Simulation summary

CuBr-IV (P4/nmm) by r2SCAN+rVV10 => theoretical density 5.58 g/cm3, decomposition energy ΔEd (compound minus competing phases) 51 meV/atom, energy of cohesion 3.11 eV/atom [experiment: CuBr (F-43m): density = 5 g/cm³, cohesive energy = 2.9 eV per atom]
Lu2YN2I3 (C2/m, No. 12) by r2SCAN+rVV10 => V/N 26 A^3/atom
U2TcC2 (I4/mmm, No. 139) by r2SCAN => theoretical density 13.27 g/cm3, energy of cohesion 6.73 eV/atom, density of states at the Fermi level 1.11 per eV per atom
Ta4VSi3 (I4/mcm) by PBE => magnetization M 0.0 μB/atom
α-gadolinium sesquisulfide by HSE06 => calculated band gap 1.5 eV [experiment: Gd2S3 (phase not stated): band gap = 2.55 eV]
TiFeNi2 (P4/mmm), kelvin: 600 by PBEsol+DMFT at 600 K => DMFT magnetic-ion character of the band-edge states (lesser of the two edge values, 0 if there is no gap or a broad band defines it) 0.0 %
Sr5In3 (I4/mcm, No. 140) by r2SCAN => theoretical density 4.08 g/cm3, energy of cohesion 2.47 eV/atom, density of states at the Fermi level 0.72 per eV per atom
scheelite lithium holmium fluoride by r2SCAN (remark: 4f moments left out) => magnetization M 0.0 μB/atom [experiment: saturation moment per atom = 1.16 μB (scheelite, 4.2 K)]
half-Heusler LiAlSi by PBE => E_form -0.1 eV/atom
Co6PtGe (Pmm2, No. 25) by PBE => highest magnetic moment on any atom 1.61 μB, Js 1.15 T, absolute spin polarisation at the Fermi level 63 %, energy of the lowest non-ferromagnetic order relative to the ferromagnetic state 60 meV per magnetic atom
Cs2LuAuBr6 (Fm-3m) by HSE06 => V/N 36 A^3/atom
YCu4Fe3O12 (Im-3, No. 204) by r2SCAN => theoretical density 6.01 g/cm3, decomposition energy ΔEd (compound minus competing phases) 124 meV/atom, energy of cohesion 4.72 eV/atom, density of states at the Fermi level 0.22 per eV per atom
YReSi (Pnma, No. 62) by r2SCAN => theoretical density 9.05 g/cm3, decomposition energy ΔEd (compound minus competing phases) 86 meV/atom, energy of cohesion 6.00 eV/atom, density of states at the Fermi level 0.25 per eV per atom
BaWIr5B2 (P4/mmm, No. 123) by PBE => theoretical density 14.61 g/cm3, decomposition energy ΔEd (compound minus competing phases) 46 meV/atom, energy of cohesion 7.00 eV/atom, density of states at the Fermi level 0.30 per eV per atom
yttrium oxybromide (P4/nmm, No. 129) by PBE => theoretical density 4.39 g/cm3, decomposition energy ΔEd (compound minus competing phases) -63 meV/atom, energy of cohesion 5.83 eV/atom
α-Al2O3 (R-3c) by r2SCAN => clamped-ion permittivity ε∞ computed with the r2SCAN functional 3.05 [experiment: electronic permittivity = 3.1 (single crystal, 300 K)]